First-principles data

Formula, System, Theory, Remark, Result
sp²-bonded amorphous BN, "reaction B-N + HCl → B-Cl + H-N of one molecule with one B-N bond, pre-reactive complex, one site selected for low ETS: d(B–N) = 1.44 Å, CN(attacked B) = 3 N, CN(leaving N) = 3 B, angles to the bond 106° and 112°", r²SCAN+rVV10, the glass is a bond-switching model, separation between the B under attack and the departing N 1.47 angstrom; B–Cl distance (attacked atom to the molecule's Cl) 3.22 angstrom; d(Cl_molecule–H_transferred) 1.34 angstrom; N···H distance (leaving atom to transferred atom) 1.77 angstrom
amorphous SiBCN with 8% H (modelled as Si28B24N54C8H10), "reaction B-N + CH3OH → B-OCH3 + H-N of one molecule with one B-N bond, at one 1.51 Å bond picked as typical, with the attacked B bonded to 2 N and 1 C, and the leaving N to 1 B and 2 Si at angles of 124° and 140° to the bond, with the molecule beside it, before it reacts", r²SCAN+rVV10, the glass is a bond-switching model, separation between the B under attack and the departing N 1.51 angstrom; B–O distance (attacked atom to the molecule's O) 5.95 angstrom; d(O_molecule–H_transferred) 0.97 angstrom; N···H distance (leaving atom to transferred atom) 6.73 angstrom